Computed values

r²SCAN+U run on CrVO4-type titanium(III) orthophosphate finished: electron effective mass = 4.80 m_e
r²SCAN+rVV10 run on C6H6BiCl4N3 in P-1 finished: n-type DOS effective mass = 7.6 m_e, effective density of states for electrons at T = 300 K = 5.2e+20 cm⁻³, energy of the next conduction band above the lowest one = 0.06 eV, valence-band hole effective mass = 6.5 m_e, m*_DOS,h = 6.9 m_e, effective density of states for holes at T = 300 K = 4.6e+20 cm⁻³
r²SCAN run on mattagamite (cobalt ditelluride) finished: C11 = 145 GPa, C12 = 48.4 GPa, C13 = 42.7 GPa, C22 = 139 GPa, C23 = 35.5 GPa, C33 = 141 GPa
r²SCAN run on Fe4Co in C2/m finished: reflectance (λ = 450 nm) = 51 %, reflectance (λ = 550 nm) = 53 %, reflectance (λ = 633 nm) = 57 %, reflectance (λ = 650 nm) = 58 %
r²SCAN+rVV10 run on RbAuNpSe₃ (rubidium gold neptunium selenide) in No. 63 finished: computed E_gap = 0.75 eV
r²SCAN run on ZrCoSn in P-62m finished: interband ε2 at 0.5 eV = 8.7, interband ε2 at 0.75 eV = 17, interband ε2 at 1 eV = 23, interband ε2 at 1.25 eV = 27, interband ε2 at 1.5 eV = 29, interband ε2 at 2 eV = 29
r²SCAN run on SrLaIr₂Ge₄ (strontium lanthanum iridium germanide) in No. 38 finished: Fermi-level density of states = 0.45 per eV per atom
r²SCAN run on Pd2RhS2 in Ibam finished: occupation n_4d per Pd atom = 9.2, barycentre of the filled part of the Pd 4d band referenced to the Fermi energy = -3.02 eV, occupation n_4d per Rh atom = 8.1, barycentre of the filled part of the Rh 4d band referenced to the Fermi energy = -3.66 eV, occupation n_3p per S atom = 4.3, barycentre of the filled part of the S 3p band referenced to the Fermi energy = -5.50 eV
r²SCAN+rVV10 run on C₁₀H₁₀MnN₈O₆ in No. 2 finished: effective hole mass parallel to a = 16 m_e
r²SCAN+rVV10 run on C₂F₉N₂Na₂O₃S₂Sb₅ in No. 2 finished: E above hull = 78 meV per atom, cohesive energy Ec = 4.24 eV atom⁻¹, D_calc = 4.13 g/cm³, formation enthalpy with spin-orbit coupling = -1.679 eV atom⁻¹
r²SCAN run on Sr₂RhNbO₆ (strontium rhodium niobium oxide) in No. 148 finished: C15 = -6.5 GPa
r²SCAN run on LaNi₂Ga₃ intermetallic in No. 63 finished: La 5d PDOS at EF (states/eV/La atom) = 0.69, La 4f PDOS at EF (states/eV/La atom) = 0.073, Ni 3d PDOS at EF (states/eV/Ni atom) = 0.57, Ga 4s PDOS at EF (states/eV/Ga atom) = 0.017, Ga 4p PDOS at EF (states/eV/Ga atom) = 0.23